First-principles data

1. HfZrO₄ (Pmmn), under biaxial strain of +1.6% in the (001) plane, other dimensions fixed: PBE mean nearest-neighbour distance 2.085 Å, smallest first-neighbour distance of oxygen 2.080 Å, longest O bond length in the first coordination shell 2.090 Å
2. TiTe₂, isolated sheet: PBE mean nearest-neighbour distance 2.781 Å, vertical distance between the top and bottom atoms 3.490 Å, a-axis length 3.751 Å, mean distance between the tellurium site and the 3 closest atoms 2.781 Å
3. tetrataenite (NiFe), +1.5% axial strain along [100] at fixed cross-section: PBEsol mean nearest-neighbour distance 2.467 Å, smallest first-neighbour distance of nickel 2.467 Å, longest Ni bond length in the first coordination shell 2.504 Å
4. CuCrS₂ (R3m), under biaxial strain of +2% in the (0001) plane, other dimensions fixed: PBEsol mean nearest-neighbour distance 2.285 Å, smallest first-neighbour distance of sulfur 2.201 Å, longest S bond length in the first coordination shell 2.490 Å
5. AgCuAl (R3m), on the lattice of AgCuIn: PBE mean nearest-neighbour distance 2.733 Å, mean distance between the aluminum site and the 12 closest atoms 2.938 Å
6. VNbO₄, isolated sheet: LDA mean nearest-neighbour distance 1.930 Å, vertical distance between the top and bottom atoms 2.281 Å, a-axis length 2.801 Å, cell length b 4.879 Å, mean distance between the oxygen site and the 3 closest atoms 1.980 Å
7. TiRh (P6̄m2), lattice parameters set to TiCo values: PBEsol mean nearest-neighbour distance 2.486 Å, mean distance between the rhodium site and the 12 closest atoms 2.654 Å
8. Sn₄S₃Se (Cmmm), lattice parameters set to Pb₄S₃Se values: PBEsol mean nearest-neighbour distance 2.957 Å, mean distance between the tin site and the 6 closest atoms 2.976 Å
9. TaN (P6₃/mmc), under biaxial strain of -4.5% in the (0001) plane, other dimensions fixed: r²SCAN mean nearest-neighbour distance 2.178 Å, smallest first-neighbour distance of nitrogen 2.178 Å, longest N bond length in the first coordination shell 2.178 Å
10. Al8P2As3Sb3 (P3m1), +2.4% uniaxial strain along [0001], other dimensions held: r²SCAN mean nearest-neighbour distance 2.506 Å, smallest first-neighbour distance of aluminum 2.413 Å, longest Al bond length in the first coordination shell 2.716 Å
11. Ti₃GeO₈ (Cm), under biaxial strain of +3% in the (100) plane, other dimensions fixed: PBEsol mean nearest-neighbour distance 1.942 Å, smallest first-neighbour distance of titanium 1.941 Å, longest Ti bond length in the first coordination shell 2.019 Å
12. Cu₂BiSb (P6̄m2), under biaxial strain of -3% in the (0001) plane, other dimensions fixed: PBE mean nearest-neighbour distance 2.616 Å, smallest first-neighbour distance of antimony 2.717 Å, longest Sb bond length in the first coordination shell 2.717 Å